| compound | symmetry | case | theory | remark | result |
|---|---|---|---|---|---|
| MnFe2Ni9 | P-3m1, trigonal | +1.5% biaxial strain in the (0001) plane | MEAM (force field) | - | total energy per atom referenced to zero strain 5.135 meV/atom; average in-plane stress (tensile positive) 4.693 GPa |
| YScSi2O7 | C2, monoclinic | +1.2% biaxial strain in the (001) plane | PET-MAD-S 1.6 (machine-learned potential) | - | total energy per atom referenced to zero strain 2.440 meV/atom; average in-plane stress (tensile positive) 2.634 GPa |
| SrTiO3 | Amm2, orthorhombic | +1% biaxial strain in the (010) plane | rigid-ion Morse (force field) | doubtful | total energy per atom referenced to zero strain 2.609 meV/atom; average in-plane stress (tensile positive) 3.410 GPa |
| La4ZnAs4O | P-43m | +3% biaxial strain in the (001) plane | PBEsol | - | total energy per atom referenced to zero strain 17.80 meV/atom; average in-plane stress (tensile positive) 3.733 GPa |
| Au3Ag3Sn2 | Pm, monoclinic | +3% shear strain between [001] and [010] | PBEsol | - | total energy per atom referenced to zero strain 0.090 meV/atom; shear stress 0.055 GPa |
| tetragonal PbTiO3 | P4mm, tetragonal | -1% uniaxial strain along [001] | PBEsol | - | total energy per atom referenced to zero strain 0.213 meV/atom; longitudinal stress in uniaxial tension (+) or compression (−) -0.242 GPa |
| SiO2 | Pccn, orthorhombic | +3% biaxial strain in the (100) plane, other dimensions held | non-SCC DFTB (tight binding) | - | total energy per atom referenced to zero strain 21.43 meV/atom; average in-plane stress (tensile positive) 8.425 GPa |
| BaSrHfTiO6 | Pmmm, orthorhombic | -1% biaxial strain in the (100) plane | PBEsol | - | total energy per atom referenced to zero strain 3.247 meV/atom; average in-plane stress (tensile positive) -4.115 GPa |
| PtNiSi2 | Pm, monoclinic | +3% shear strain between [100] and [010] | PET-OMat-S (machine-learned potential) | - | total energy per atom referenced to zero strain 2.846 meV/atom; shear stress 2.380 GPa |
| VSSe | - | sheet, +1% biaxial strain in its plane | PET-OMat-S (machine-learned potential) | - | total energy per atom referenced to zero strain 1.963 meV/atom; average in-plane stress σ_2D (+ tensile, − compressive) 1.034 N/m |
| Hf3SnSe2S6 | - | sheet, +1.5% biaxial strain in its plane | PBEsol | - | total energy per atom referenced to zero strain 4.621 meV/atom; average in-plane stress σ_2D (+ tensile, − compressive) 1.248 N/m |
| Co3NiSi8 | C2/m, monoclinic | +1% biaxial strain in the (001) plane, other dimensions held | SevenNet-0 (machine-learned potential) | - | total energy per atom referenced to zero strain 2.566 meV/atom; average in-plane stress (tensile positive) 3.089 GPa |